1. amorphous Ga-Zn oxide (Ga:Zn = 1:1), O atom (bonded to 2 Ga and 1 Zn; 3.66 Å from the defect) at interstitial H (charge -1; as H on metal; nearest metals Ga at 1.6 Å, Zn at 2.4 Å, Ga at 3.0 Å, Ga at 3.2 Å and Zn at 3.3 Å): HSE06 on r2SCAN geometries (remark: such values missed their lab check; a learned potential made the glass; usually not the lowest form at this charge) C_Q(¹⁷O) 6.10 MHz
2. a-InGaO (In:Ga = 1:1), O atom (bonded to 2 In and 1 Ga; 3.38 Å from the defect) at interstitial H (charge -1; as a hydroxyl; nearest metals In at 2.4 Å, Ga at 2.5 Å, In at 2.5 Å, In at 2.7 Å and Ga at 3.0 Å): LAK on r2SCAN geometries (remark: such values missed their lab check; a learned potential made the glass; metals trap two of the electrons, and in HSE06 such forms are almost never as stable as charge +1; includes a lasting rearrangement of the glass) C_Q(¹⁷O) 4.64 MHz
3. the reaction 15 Ni2Si(s) + Ni(iPr-amd)2(g) → Ni31Si12(s) + Si3N4(s) + 15/2 C(s) + 17/2 CH4(g), iPr-amd: N,N'-diisopropylacetamidinate: RPBE//rev-vdW-DF2 (remark: this method missed its lab check, putting depositions too far uphill) reaction energy without zero-point or thermal corrections -8.46 eV, reaction free energy at 200 °C with each gas at 1 bar -13.56 eV, reaction free energy at 300 °C with each gas at 1 bar -14.46 eV, reaction free energy at 400 °C with each gas at 1 bar -15.34 eV
4. gas-phase dissociative ionization e⁻ + ZrF(NMe2)2 → ZrF(NMe2) + NMe2⁺ + 2 e⁻: ωB97M-V//ωB97X-D3(BJ) (remark: not checked against measurements; a ground state's spin is unsure; the ion is taken intact, though it has a lower isomer) thermochemical threshold Eth(0 K) 12.89 eV
5. dissociative (e,2e) reaction of gas-phase CFI3 leading to neutral CI3 and the F⁺ ion: PBE0-D3(BJ)//ωB97X-D3(BJ) thermochemical threshold Eth(0 K) 21.51 eV
6. amorphous HfO2 with an unpassivated surface, etch step CH3Cl(g) → CH3 (on 1 O) + Cl (on 1 Hf) (CH3Cl breaking its C-Cl bond), 1.19 nm² cell: RPBE//r2SCAN+rVV10 (remark: not checked against measurements; one patch of a glass that a learned potential made) adsorption energy of the unreacted molecule (negative = exothermic) -0.31 eV, reaction energy from the separated reactants to the product -0.63 eV
7. the reaction CH3C(CH2)CH3* → CH3C(CH)CH3* + H* on Si-terminated TaSi2(10-12): RPBE//rev-vdW-DF2 (remark: the reactant is unbound in this method, so this means little) ETS − EIS, with the adsorbed reactant as initial state 0.74 eV
8. quartz (SiO2) (P3221), iron in an interstitial position, in its lowest form at each charge: hybrid DFT (HSE06) (remark: not checked against measurements) relaxation volume for q = +1, EF at the VBM 12.1 Å^3, defect relaxation volume in charge state +1 at EF = E_CBM 29.0 Å^3
9. the (22-43)[1-100] symmetric tilt grain boundary in hcp Ti: DFT (r2SCAN) closest Ti-Ti approach 2.61 Å
10. antipolar o-ZrO2 (Pbca) with 3.12% Sr cation substitution compensated by 1.56% vacancies on the O sublattice, clamped to the polar phase's (111) plane at -1% biaxial strain, in its own lowest orientation, one quasi-random Zr31SrO63 cell: DFT (PBEsol) (remark: not checked against measurements) energy relative to the polar orthorhombic Pca2_1 film -14.2 meV per formula unit
11. OSG (SiCOH) with one methyl group per Si atom (modeled as Si22C22O33H66), reaction Si-O + HCl → Si-Cl + H-O of one molecule with one Si-O bond, mean over 3 typical bonds: r2SCAN on r2SCAN+rVV10 geometries (remark: barely checked against measurements; the glass is a bond-switching model; probably about 0.2 eV too low, to judge by coupled cluster on molecules) TS energy (relative to the isolated molecule and bare glass) 1.51 eV, reaction barrier measured from the molecule's most stable state beside the bond 1.63 eV
12. the reaction CH3CH2OH* → CH3CH2O* + H* on Mo(110): rev-vdW-DF2 (remark: this method missed its lab check) ETS − EIS, with the adsorbed reactant as initial state 0.24 eV, transition-state energy referenced to the vapor-phase reactant -0.69 eV
13. Rh(111) with adsorbed NH3 and no other surface species or termination layer, coverage 1.01 per nm², intact: r2SCAN+rVV10 (remark: this method missed its lab check) E_slab+ads − E_slab − E_ads,free -1.26 eV
14. amorphous Nb2O5 (a-Nb2O5): r2SCAN+rVV10 (remark: a learned potential made the glass) calculated HOMO-LUMO gap, band tails counted 3.12 eV
15. tetragonal Hf0.25Zr0.75O2 (P42/nmc) whose O sites are 1.56% vacant, uncompensated, stress-free, one quasi-random Zr24Hf8O63 cell: HSE06 on r2SCAN+rVV10 geometries (remark: not checked against measurements) ΔE_HOMO relative to the polar Pca2_1 phase, aligned at the anions 0.22 eV, conduction band minimum relative to that of the polar Pca21 phase (aligned at the anions) 0.12 eV
16. a-InGaZnO4 model prepared by cooling at 270 K/ps, O atom (bonded to 1 In, 1 Ga and 1 Zn at 1.81 to 2.16 Å), defect-free, quenched sample 5: LAK on r2SCAN geometries (remark: such values missed their lab check; a learned potential made the glass; the sign means little, as η is near 1) C_Q(¹⁷O) -3.69 MHz